Calculated properties

| Formula | Symmetry | System | Functional | Remark | Result |
|---|---|---|---|---|---|
| K3H2F | Immm | (100) surface, 3.9 Å film | hybrid DFT (HSE06) | - | geometric slab thickness excluding atomic radii 4.578 Å; minimum distance between any two atoms 2.521 Å |
| Co4Pt3(100) slab | I4/mmm | 5.3 Å film | DFT (r2SCAN) | doubtful: the cells may differ in a second way, such as a distortion that only some of them made, so their differences needn't come from the stated change | geometric slab thickness excluding atomic radii 4.360 Å |
| Ba2TeH2(100) slab | I4/mmm | 13.0 Å film | hybrid DFT (HSE06) | - | geometric slab thickness excluding atomic radii 10.82 Å; minimum distance between any two atoms 2.438 Å |
| KHS(100) slab | Cmcm | 7.0 Å film | hybrid DFT (HSE06) | - | geometric slab thickness excluding atomic radii 6.481 Å; minimum distance between any two atoms 1.336 Å |
| NaCaCoH6(110) slab | F-43m | 9.8 Å film | hybrid DFT (HSE06) | - | geometric slab thickness excluding atomic radii 9.379 Å; minimum distance between any two atoms 1.528 Å |
| EuHBr | P4/nmm | (100) surface, 4.1 Å film | DFT-PBEsol | - | geometric slab thickness excluding atomic radii 3.558 Å; minimum distance between any two atoms 2.330 Å |
| SrHSBr | P63mc | (11-20) surface, 7.0 Å film | DFT (r2SCAN) | - | geometric slab thickness excluding atomic radii 4.995 Å; minimum distance between any two atoms 1.340 Å |
| TiNb2Ru3(10-10) slab | P-3m1 | 15.2 Å film | DFT (r2SCAN) | doubtful: the cells may differ in a second way, such as a distortion that only some of them made, so their differences needn't come from the stated change | geometric slab thickness excluding atomic radii 14.03 Å |
| NbIr(101) slab | P4/mmm | 6.9 Å film | DFT (r2SCAN) | doubtful: the cell's symmetry or starting geometry may have kept it from a lower structure | geometric slab thickness excluding atomic radii 4.734 Å; minimum distance between any two atoms 2.636 Å |
| Na2PdH4 | I4/mmm | (100) surface, 13.1 Å film | hybrid DFT (HSE06) | - | geometric slab thickness excluding atomic radii 12.69 Å; minimum distance between any two atoms 1.627 Å |
| Ba3IrO6(010) slab | C2/m | 9.0 Å film | DFT (r2SCAN) | not the ground state; doubtful: the cells may differ in a second way, such as a distortion that only some of them made, so their differences needn't come from the stated change | geometric slab thickness excluding atomic radii 8.460 Å |
| CsBaIrH6(110) slab | F-43m | 5.8 Å film | hybrid DFT (HSE06) | - | geometric slab thickness excluding atomic radii 4.694 Å; minimum distance between any two atoms 1.660 Å |